Calculated properties

BiI6InK2 (space group R3); PET-OMat-S (machine-learned potential); E_form -1.0 eV per atom
K2NaInI4 (space group P2/m), -0.75% uniaxial strain along [010]; HSE06; computed min. direct gap 3.593 eV
HfReS8Sn2 (space group C2/m); GAM; E_form -0.3 eV per atom
EuGe3Ni (space group I4mm); N12; E_form -0.6 eV per atom
ClSeTl3 (space group C2/m); r²SCAN; computed min. direct gap 1.368 eV
Br6CuHfLi (space group R3); PET-OMat-S+D3(BJ) (machine-learned potential); volume 26 Å³/atom
Co2Sb2Zr (space group I4/mmm); SOGGA; E_form -0.2 eV per atom
As6In7P (space group R3m), uniaxial strain ε = +2% along [11-20]; GFN1-xTB (tight binding); volume 28 Å³/atom
AlBGa3P5 (space group R3m), uniaxial strain ε = -1.5% along [11-20]; PBEsol; volume 18 Å³/atom
Hg5MgSe4Te2 (space group P3m1); LDA; computed E_gap 0.0 eV
Pd2SbTi (space group P4/mmm); PET-OMAD-S (machine-learned potential); E_form -0.5 eV per atom
AgAuCs2S4Ti (space group C222); r²SCAN; volume 28 Å³/atom
ordered In0.25Al0.75N (space group P3m1); HSE06; computed min. direct gap 2.583 eV
La2Co4Ge3As (space group Amm2); MACE-MPA-0 (machine-learned potential); volume 17 Å³/atom
Ca3S4Sn (space group P4/mmm); mBJ; hole effective mass mh* harmonically averaged over directions 0.137 m₀
Ga4Sb2SnTe (space group I-42m); r²SCAN; electron band mass 0.02 m₀
TlCl2Br (space group Cm); rVV10; E_form -0.8 eV per atom
CoFeInTi (space group F-43m); vdW-DF2; lowest zone-center optical phonon frequency (negative if imaginary) 201.4 cm⁻¹
Nb3Pd2 (space group I4/mmm); HSE06 (remark: without LO-TO splitting); highest phonon wavenumber at q = 0 (without LO–TO splitting) 243 cm⁻¹
Ca2GeO6Ti (space group Fm-3m); PET-OMat-S (machine-learned potential); volume 11 Å³/atom
La2O6PbSn (space group R3); HSE06; computed min. direct gap 3.961 eV; hole effective mass mh* harmonically averaged over directions 1.921 m₀; modulus of rigidity (Hill average) 36.94 GPa; Hill-averaged Young's modulus 97.84 GPa; second-order elastic constant C11 199.1 GPa; second-order elastic constant C12 114.6 GPa
CsAg2Br3 (space group Immm); WC; volume 31 Å³/atom
CV2 (space group P-3m1), uniaxial strain ε = +3% along [0001]; HSE12; computed E_gap 0.0 eV; vs expt.: unstrained VC0.5 (alloy, orthorhombic, Pbcn): band gap 0 eV (a metal, no gap)
KNaP2Zn2 (space group P-3m1); MN15-L (remark: doubtful); electron band mass 0.67 m₀
Ba2BrClH2O2 (space group P3m1); PET-MAD-S 1.6 (machine-learned potential); volume 23 Å³/atom
TaPdGeSi (space group Pmn21); PBEsol; volume 16 Å³/atom
GeRu2Zr (space group Fm-3m); LDA; electronic DOS in a window of about ±0.2 eV centered on the Fermi energy 0.083 states/eV per atom
WRuNi2 (space group I-4m2); MS-B86bl; electronic DOS in a window of about ±0.2 eV centered on the Fermi energy 0.808 states/eV per atom; Fermi velocity averaged over the Fermi surface 2.965 10⁵ m/s
B2La2NiPdRh4 (space group I4/mmm), uniaxial strain ε = -3% along [001]; r²SCAN; lattice parameter a 6.085 Å; lattice constant c 8.148 Å; density 9.646 g cm⁻³; nearest-neighbor distance averaged over all atoms 2.251 Å; minimum distance from Ni to its nearest neighbors 1.948 Å; largest Ni–ligand distance in the first coordination shell 1.948 Å
aluminum vanadate (space group F-43m), at a pressure of 1.5 GPa; SCAN+rVV10; volume 21 Å³/atom
BiCdIS2 (space group C2/m); LDA; lowest zone-center optical phonon frequency (negative if imaginary) 32.57 cm⁻¹
CsF6FrPb2 (space group Fm-3m); r²SCAN; average high-frequency dielectric constant 2.891; n∞ (orientational average) 1.700; optical anisotropy Δn (ne − no) 0.000